{"formula": "La4Bi2MgO4", "sg": "Cmce", "xc": "HSE06 with spin-orbit coupling", "minimum direct gap minus fundamental gap from HSE06 with spin-orbit coupling [eV]": 0.05, "HSE06 band gap reduction due to spin-orbit coupling [eV]": 0.56}
{"formula": "La4Sn3", "sg": "I-43d", "xc": "r2SCAN meta-GGA", "heat of formation [eV per atom]": -0.9}
{"formula": "HfTiIr2", "sg": "P4/mmm", "xc": "r2SCAN meta-GGA", "shear modulus [GPa]": 82, "E [GPa]": 219}
{"formula": "HfNb2C3", "sg": "P-3m1", "xc": "r2SCAN meta-GGA", "mass per unit volume [g/cm^3]": 9.52, "energy above the convex hull of competing phases [meV per atom]": -3, "cohesive energy (E_coh) [eV per atom]": 7.81, "Fermi-level density of states [per eV per atom]": 0.26}
{"formula": "MgHgTe2", "sg": "R3m", "xc": "r²SCAN+rVV10", "volume per atom [Å³ per atom]": 34}
{"formula": "NaGeB3", "sg": "R-3m", "xc": "r²SCAN+rVV10", "heat of formation [eV per atom]": -0.1}
{"formula": "MgNiScTaO6", "sg": "R3", "xc": "r²SCAN+U, with HSE06's ε∞", "highest zone-centre vibrational frequency including the LO shift [cm⁻¹]": 803}
{"formula": "Rh2SnTe (100) surface", "sg": "P21/c", "xc": "RPBE", "adsorption energy of atomic hydrogen at the GGA-RPBE level [eV]": 0.08}
{"formula": "FeGa (100) surface", "sg": "Pnma", "xc": "r2SCAN meta-GGA", "work function φ [eV]": 4.3}
{"formula": "βII-trilithium vanadate", "xc": "DFT (PBEsol)", "shear modulus [GPa]": 33, "E [GPa]": 85}
{"formula": "Y3Si2", "sg": "Cmmm", "xc": "r2SCAN meta-GGA", "shear modulus [GPa]": 56, "E [GPa]": 133}
{"formula": "Cu13O7", "sg": "C2/m", "xc": "r²SCAN+U+rVV10", "remark": "the magnetic order is undecided", "magnetization M [μB per atom]": 0.1}
{"formula": "SbAsTe3", "sg": "C2/m", "xc": "r²SCAN+rVV10", "heat of formation [eV per atom]": -0.1}
{"formula": "TaMoB2", "sg": "P21/m", "xc": "r2SCAN meta-GGA", "magnetization M [μB per atom]": 0.0}
{"formula": "Cu3ScTe3", "sg": "Imm2", "xc": "r²SCAN+rVV10", "mass per unit volume [g/cm^3]": 6.12, "energy above the convex hull of competing phases [meV per atom]": 94, "cohesive energy (E_coh) [eV per atom]": 3.91}
{"formula": "iron rhodium (FeRh)", "sg": "P4/nmm", "case": "(102) facet", "xc": "r2SCAN meta-GGA", "work function φ [eV]": 4.8}